perovskite SrTiO3 with 6 Ca for Sr and 6 Zr for Ti in 8 formula units, one quasi-random cell, stress-free, space group P1, pseudocubic axes a ≤ b ≤ c by PBEsol (remark: the same calculation in PBEsol on the r2SCAN+rVV10 structure missed its lab check) => electronic dielectric constant along a 4.91, electronic dielectric constant ε∞ along b 4.97, electronic (ion-clamped) permittivity along c 4.86
perovskite-phase BaZrO3 with 1 scandium substituted for zirconium and 1 hydrogen interstitial for every 8 formula units, cell relaxed to zero stress, most favorable configuration found, in space group Pm, pseudocubic coordinate system with a ≤ b ≤ c by PBEsol (remark: the same calculation in PBEsol on the r2SCAN+rVV10 structure missed its lab check) => electronic dielectric constant along a 4.88, electronic dielectric constant ε∞ along b 4.82, electronic (ion-clamped) permittivity along c 4.93
MgO:Cd (rock salt, 4 Cd_Mg in 16 f.u.), SG P1, 1 SQS cell, unstressed, pc axes a ≤ b ≤ c by PBEsol on r2SCAN+rVV10 geometries (remark: this method missed its lab check) => electronic dielectric constant along a 3.84, electronic dielectric constant ε∞ along b 3.85, electronic (ion-clamped) permittivity along c 3.95
perovskite SrTiO3 with 1 Sr replaced by Ba and 1 Ti by Zr in a supercell of 8 formula units, one quasi-random cell, stress-free, space group R3, pseudocubic axes a ≤ b ≤ c by LDA (remark: the same calculation in PBEsol on the r2SCAN+rVV10 structure missed its lab check) => electronic dielectric constant along a 5.93, electronic dielectric constant ε∞ along b 5.93, electronic (ion-clamped) permittivity along c 5.93
anatase TiO2 with 1 B for Ti and 1 Ta for Ti in 16 formula units, lowest arrangement found, stress-free, space group P1, the ideal anatase cell's axes a ≤ b by PBEsol on r2SCAN+rVV10 geometries (remark: this method missed its lab check) => electronic dielectric constant along a 6.34, electronic dielectric constant ε∞ along b 6.50, electronic (ion-clamped) permittivity along c 5.94
Ruddlesden-Popper Ca4Ti3O10, (001) film at 0% biaxial strain, space group P21/c, the ideal Ruddlesden-Popper cell's axes a ≤ b by LDA (remark: the same calculation in PBEsol on the r2SCAN+rVV10 structure missed its lab check; the Ruddlesden-Popper cell can't hold tilts that may lower it) => electronic dielectric constant along a 5.73, electronic dielectric constant ε∞ along b 5.73, electronic (ion-clamped) permittivity along c 5.53
rutile TiO2 supercell (16 formula units) containing 1 oxygen vacancy and 2 In substituting for Ti, energetically most favorable arrangement found, stress-free (P1), referred to the ideal rutile cell with a ≤ b by PBEsol on r2SCAN+rVV10 geometries (remark: this method missed its lab check; the rutile cell can't hold a distortion that may lower it) => electronic dielectric constant along a 6.33, electronic dielectric constant ε∞ along b 6.32, electronic (ion-clamped) permittivity along c 7.41
S-doped rutile TiO2 (1 S replacing O in 16 formula units), stress-free, space group Fmm2, the ideal rutile cell's axes a ≤ b by PBEsol on r2SCAN+rVV10 geometries (remark: this method missed its lab check; the rutile cell can't hold a distortion that may lower it) => electronic dielectric constant along a 7.41, electronic dielectric constant ε∞ along b 7.41, electronic (ion-clamped) permittivity along c 9.24
anatase cell of 16 TiO2 units in which bismuth replaces 1 of the titanium atoms and fluorine replaces 1 of the oxygen atoms, lowest-energy configuration found, zero stress, space group P1, axes of the ideal anatase cell with a ≤ b by PBEsol on r2SCAN+rVV10 geometries (remark: this method missed its lab check; functionals give different space groups) => electronic dielectric constant along a 6.45, electronic dielectric constant ε∞ along b 6.76, electronic (ion-clamped) permittivity along c 6.21
rock-salt MgO with 8 Be for Mg in 16 formula units, lowest arrangement found, stress-free, space group I41/a, pseudocubic axes a ≤ b ≤ c by LDA (remark: the same calculation in PBEsol on the r2SCAN+rVV10 structure missed its lab check; the rock-salt cell is probably only metastable; the rock-salt cell is far from its ideal form) => electronic dielectric constant along a 2.97, electronic dielectric constant ε∞ along b 2.97, electronic (ion-clamped) permittivity along c 2.97
perovskite BaZrO3 with 2 La substituting for Ba and 1 Ba vacancy per 8 formula units, cell relaxed to zero stress, most favorable configuration found, in space group Pm, pseudocubic coordinate system with a ≤ b ≤ c by PBEsol on r2SCAN+rVV10 geometries (remark: this method missed its lab check) => electronic dielectric constant along a 4.92, electronic dielectric constant ε∞ along b 4.92, electronic (ion-clamped) permittivity along c 4.95
(100)-oriented anatase TiO2/ZrO2 superlattice, 2 then 2 cation planes, stress-free relaxation, s.g. P2/c, axes from the ideal anatase lattice by PBEsol (remark: the same calculation in PBEsol on the r2SCAN+rVV10 structure missed its lab check) => electronic dielectric constant along a 5.59, electronic dielectric constant ε∞ along b 5.27, electronic (ion-clamped) permittivity along c 5.15
coherent, periodic (111) multilayer of perovskite-phase BaTiO3 and BaZrO3, 3 and 1 cation planes in turn, stress-free, space group Cm, pseudocubic axes a ≤ b ≤ c by PBEsol on r2SCAN+rVV10 geometries (remark: this method missed its lab check; functionals give different space groups) => electronic dielectric constant along a 5.91, electronic dielectric constant ε∞ along b 5.91, electronic (ion-clamped) permittivity along c 5.77
anatase TiO2 with 1 Sb for Ti and 1 N for O in 16 formula units, lowest arrangement found, stress-free, space group Pm, the ideal anatase cell's axes a ≤ b by LDA (remark: the same calculation in PBEsol on the r2SCAN+rVV10 structure missed its lab check) => electronic dielectric constant along a 6.65, electronic dielectric constant ε∞ along b 6.80, electronic (ion-clamped) permittivity along c 6.28
(Y, Mo) co-doped anatase TiO2 (2 Y_Ti + 1 Mo_Ti in 16 f.u.), lowest-energy configuration found, zero stress, space group P1, axes of the ideal anatase cell with a ≤ b by PBEsol on r2SCAN+rVV10 geometries (remark: this method missed its lab check) => electronic dielectric constant along a 6.20, electronic dielectric constant ε∞ along b 6.10, electronic (ion-clamped) permittivity along c 5.66
perovskite CaTiO3 with 2 Bi substituting for Ca and 1 Ca vacancy per 8 formula units, cell relaxed to zero stress, most favorable configuration found, in space group Pm, pseudocubic coordinate system with a ≤ b ≤ c by LDA (remark: the same calculation in PBEsol on the r2SCAN+rVV10 structure missed its lab check) => electronic dielectric constant along a 6.79, electronic dielectric constant ε∞ along b 6.61, electronic (ion-clamped) permittivity along c 6.83
(Sb, Li) co-doped anatase TiO2 (3 Sb_Ti + 1 Li_Ti in 16 f.u.), lowest-energy configuration found, zero stress, space group C2, axes of the ideal anatase cell with a ≤ b by LDA (remark: the same calculation in PBEsol on the r2SCAN+rVV10 structure missed its lab check) => electronic dielectric constant along a 5.78, electronic dielectric constant ε∞ along b 5.78, electronic (ion-clamped) permittivity along c 5.55
perovskite BaTiO3 with 1 Zn for Ti and 2 Ta for Ti in 8 formula units, lowest arrangement found, stress-free, space group Cm, pseudocubic axes a ≤ b ≤ c by PBEsol on r2SCAN+rVV10 geometries (remark: this method missed its lab check) => electronic dielectric constant along a 5.58, electronic dielectric constant ε∞ along b 5.55, electronic (ion-clamped) permittivity along c 5.55
anatase cell of 16 TiO2 units in which lead replaces 1 of the titanium atoms and fluorine replaces 2 of the oxygen atoms, lowest in energy of the arrangements tried, relaxed to σij = 0, P-4m2 space group, indexed on the ideal anatase cell with a ≤ b by PBEsol on r2SCAN+rVV10 geometries (remark: this method missed its lab check) => electronic dielectric constant along a 6.33, electronic dielectric constant ε∞ along b 6.33, electronic (ion-clamped) permittivity along c 6.08
perovskite BaTiO3 with 1 Ga for Ti and 1 Ta for Ti in 8 formula units, lowest arrangement found, stress-free, space group Cm, pseudocubic axes a ≤ b ≤ c by PBEsol (remark: the same calculation in PBEsol on the r2SCAN+rVV10 structure missed its lab check) => electronic dielectric constant along a 5.82, electronic dielectric constant ε∞ along b 5.82, electronic (ion-clamped) permittivity along c 5.68
layered perovskite Sr4Ti3O10 (Ruddlesden-Popper) with 2 K in place of Sr and 2 Ta in place of Ti for every 2 formula units, most stable ordering found, fully relaxed to zero stress, space group C2, a ≤ b in the undistorted Ruddlesden-Popper cell by PBEsol on r2SCAN+rVV10 geometries (remark: this method missed its lab check; the Ruddlesden-Popper cell can't hold tilts that may lower it) => electronic dielectric constant along a 5.23, electronic dielectric constant ε∞ along b 5.23, electronic (ion-clamped) permittivity along c 4.78
Ruddlesden-Popper-type Sr5Ti4O13 with 2 La and 2 Al substituting for Sr and Ti, respectively, per 2 formula units, lowest-energy ordering found, stress-free, space group P-1, RP reference cell with a ≤ b by PBEsol on r2SCAN+rVV10 geometries (remark: this method missed its lab check; its symmetry isn't settled) => electronic dielectric constant along a 5.40, electronic dielectric constant ε∞ along b 5.40, electronic (ion-clamped) permittivity along c 5.21